Calculated properties

O5 Pt2 W1 (Pm) | r2SCAN (remark: the magnetic order is undecided) | net magnetic moment: 0.01 μB/atom
Cd1 In1 Ir1 (C2/c) | r2SCAN+rVV10 | net magnetic moment: 0.00 μB/atom